DFT results

## WMoIrAl (space group #47)
PBEsol results
lowest zone-centre optic mode frequency (negative when imaginary): 66.86 cm⁻¹

## 2H-carborundum (space group #186), applied [1-100]–[0001] shear of +1.5%
GFN1-xTB (tight binding) results
energy relative to the unstrained structure: 0.852 meV per atom
shear stress σ_s: 1.606 GPa

## Ba2Hg3Ga (space group Pmm2)
PET-OMat-S (machine-learned potential) results
remark: doubtful: it relaxed to a cell whose proportions differ from the given one's by over 8%
volume: 33 Å³ per atom

## Cu3AuSn4Sb4 (space group #215)
LDA (VWN) results
remark: doubtful: it includes the strain energy of another functional's geometry
mixing enthalpy with respect to F-43m AuSnSb and F-43m CuSnSb: 9.424 meV per atom

## LaLuV2O8 (space group #119)
HSE06+BSE results
remark: doubtful
binding energy E_bind of the lowest momentum-direct exciton: 1.125 eV
E_opt (first bright exciton): 3.883 eV
BSE refractive index at 589 nm: 2.150

## ordered Zn0.5Cd0.25Hg0.25S0.75Se0.25 (space group #38), (100) biaxial strain, ε = +0.75%
r2SCAN results
volume: 23 Å³ per atom

## GeSn2C3 (space group #156)
r2SCAN-L results
heat of formation: 0.6 eV atom⁻¹

## Mg2PdZn (space group #71)
PBEsol results
volume: 16 Å³ per atom

## ordered Zn0.25Cd0.75Te (space group #215)
bond-order (force field) results
mixing enthalpy with respect to F-43m CdTe and F-43m ZnTe: 10.14 meV per atom

## YIn2AlN4 (space group #6)
PBEsol results
average electron effective mass: 0.14 m_0

## Mg4TaNbN6 (space group Cm)
r2SCAN results
remark: without LO-TO splitting
maximum zone-center phonon frequency (no LO-TO splitting): 852 cm⁻¹

## CaAuLi (space group #44), P = 1.5 GPa
HSE06 results
volume: 22 Å³ per atom

## Ti3Pt (space group #223), (111) biaxial strain, ε = -1%
MEAM (force field) results
energy relative to the unstrained structure: 1.720 meV per atom
half-trace of the in-plane stress tensor (compression negative): -1.706 GPa

## ordered Ba0.5Ca0.5ZnIn (space group #164)
HSE06 results
density of states N(E) averaged over approximately E_F ± 0.2 eV: 0.325 states/eV per atom
G_H: 28.21 GPa
Young's modulus (Voigt–Reuss–Hill average): 67.78 GPa
c11: 91.70 GPa
c12: 21.74 GPa
c13: 14.89 GPa

## MnCoTe (space group #216)
MACE-MPA-0 (machine-learned potential) results
lowest zone-centre optic mode frequency (negative when imaginary): 170.9 cm⁻¹

## ZnPd2Cu (space group #225), (110) biaxial strain, ε = -1.6%
HSE03 results
density of states N(E) averaged over approximately E_F ± 0.2 eV: 0.127 states/eV per atom
energy relative to the unstrained structure: 6.182 meV per atom
half-trace of the in-plane stress tensor (compression negative): -4.691 GPa